Computed values

reaction Ti(CH3)2Cp2* → Ti(cyclo[CCHCHCHCH])(CH3)2(Cp)* + H* on Si-terminated C54-TiSi2(111) precovered with 13.2 H per nm², in-plane cell area 1.82 nm²
functional: harmonic transition-state theory on optB88-vdW//rev-vdW-DF2
remark: the same calculation in rev-vdW-DF2 missed its lab check on clean surfaces' barriers; the layer has a lower arrangement that the search missed; the surface itself rearranges; counts from the reactant's rearranged layer; the top may be too high, as its layer is in a higher form than the reactant's; the search may have missed a lower arrangement of the layer; may include a further rebuilding of the surface; may be too fast, as any rise to the separated fragments isn't counted
log10 of the reactive sticking coefficient at 300 °C, neglecting site blocking by the layer: -12.1